First-principles data

BiSbSeTe2 in R-3m was studied in MS0 (remark: doubtful: it includes the strain energy of another functional's geometry), where its formation enthalpy equals -0.19 eV per atom.
Within LDA, the point defect Cl_S (site 1 of 2) in rhombohedral CrS₂ in R3m (1 in 32) (remark: doubtful: it includes the strain energy of another functional's geometry) is found to have a substitution energy E_sub of 0.73 eV.
Within PBEsol, a (001)-oriented slab of CaCrO₃ (about 8 Å thick, with S for the outermost O) is found to have a mean nearest-neighbor separation of 1.985 Å, a separation of the outermost nuclei along the surface normal of 8.891 Å and a distance from a substituted site to the nearest host atom in the film of 2.359 Å.
Within HSEsol, tetragonal TaMoWAl in I4/mmm is found to have a density of states within about 0.4 eV of the Fermi energy of 0.624 states/eV per atom, a Voigt–Reuss–Hill shear modulus of 68.69 GPa, a Hill Young's modulus E_H of 186.3 GPa, a highest zone-center phonon frequency of the computed cell of 331.9 1/cm, an isotropic Poisson ratio (VRH) of 0.356 and a polycrystalline P-wave velocity of 4.905 km/s.
Within r2SCAN+rVV10, monoclinic ordered W₀.₂Mo₀.₈S₁.₆Se₀.₄ in Cm is found to have an a of 5.543 Å, a unit cell dimension b of 3.200 Å and a c of 31.42 Å.
Within PBEsol, Hf3Zr3GaSb2 in P-62m is found to have a second-order elastic constant C33 of 169.7 GPa, a second-order elastic constant C44 of 77.73 GPa, an isotropic Poisson ratio (VRH) of 0.277, a polycrystalline P-wave velocity of 4.669 km/s, a polycrystalline shear wave velocity of 2.594 km/s and a Debye temperature from elastic wave velocities of 312.1 K.
Fr5HF4 in I4/m was studied in PBEsol, where its minimum optical phonon frequency ω_min at the Γ point (imaginary modes negative) equals 37.36 1/cm.
Within PET-OMAD-S (machine-learned potential), the monoclinic Ca₂MoO₅(100) surface in C2 (8.6 Å film) is found to have a surface formation energy of 0.99 J m⁻².
The point defect Va_Sr (q = 0) in orthorhombic Sr₂CuF₆ in Cmce (36-atom cell) was studied in PBEsol, where its calculated largest gap near E_F equals 4.179 eV and its calculated energy gap between occupied and unoccupied states equals 0.000 eV.
Within r2SCAN, the point defect Nb_Pt in Cu3Au-type MnPt₃ (1 in 24) (remark: doubtful) is found to have a total spin magnetic moment of the cell of 35.94 μB.
Within TM, the point defect Co_Ni in tetragonal NbNi₂Si₂ in I4/mmm (1 in 10) is found to have a density of states within about 0.4 eV of the Fermi energy of 0.538 states/eV per atom, a spin polarization near the Fermi level of -6.39 %, a total spin magnetic moment of the cell of 1.776 μB and a largest single-site spin moment (m_max) of 0.786 μB.
BaCa3W2O6F8 in P1 was studied in PBEsol (remark: doubtful), where its electron band mass equals 2.90 m0.
Within r2SCAN+rVV10, the point defect Ga_Ni in tetragonal HfNi₂Si₂ in I4/mmm (1 in 10) is found to have a substitution energy E_sub of 1.54 eV.
the tetragonal Sn₂HgS₃(100) surface in I4/mmm (7.9 Å film) was studied in r2SCAN+SOC, where its E_vac − E_VBM equals 5.07 eV.
Within PBEsol, the orthorhombic ordered GaP₀.₆As₀.₄(100) surface in Imm2 (5.9 Å film) is found to have a surface formation energy of 0.85 J m⁻².
Within r2SCAN, a neutral W vacancy (next to 12 Co, 1 Mo and 3 W) in NbW2MoCo8 in P3m1 (36-atom cell) (remark: doubtful: the cells may be in different spin or electronic states, so their differences needn't come from the stated change) is found to have an average nearest-neighbor outward relaxation at the defect site of -0.028 Å and a maximum change in position of a host atom of 0.104 Å.
Within optB86b-vdW, orthorhombic Nb₅Te in Cmmm is found to have a density of states within about 0.2 eV of the Fermi energy of 0.727 states/eV per atom.
monoclinic LaBiO₂Se in P2₁/m was studied in PBEsol, where its Voigt–Reuss–Hill shear modulus equals 19.75 GPa, its Hill Young's modulus E_H equals 54.73 GPa, its isotropic Poisson ratio (VRH) equals 0.385, its polycrystalline P-wave velocity equals 3.788 km/s and its polycrystalline shear wave velocity equals 1.636 km/s.
Within HSE06, the tetragonal Pd₂AgGa(110) surface in P4/mmm (6.2 Å film) (remark: doubtful) is found to have a density of states within about 0.2 eV of the Fermi energy of 0.225 states/eV per atom.
tetragonal Hf₃RhCo₂ in P4/mmm was studied in PBEsol (remark: doubtful), where its largest single-site spin moment (m_max) equals 0.483 μB.
Within PBEsol, tetragonal ordered ZrTa₀.₅Nb₀.₅Ni₂Ge₄ in I4mm is found to have a polycrystalline P-wave velocity of 5.496 km/s, a polycrystalline shear wave velocity of 3.094 km/s and a Debye temperature from elastic wave velocities of 414.4 K.
Within r2SCAN+SOC, the orthorhombic Rb₂CuTaSe₄(010) surface in Fddd (17.3 Å film) (remark: doubtful: it includes the strain energy of another functional's geometry) is found to have a surface formation energy of 0.24 J m⁻².
The point defect O_N (site 2 of 3) in trigonal Ti₄V₂C₃N₃ in P3m1 (11.1% O) was studied in PBEsol+DMFT, where its maximum long-time d-shell magnetic moment in the paramagnetic phase equals 0.268 μB and its largest instantaneous d-shell moment m_inst equals 1.772 μB.
Within BEEF-vdW, the (101) surface of CdS in P42/mnm (10.7 Å film) is found to have an electron affinity χ of 4.53 eV. In experiments on CdS (P63mc), the electron affinity is 4.5 eV (approximate value).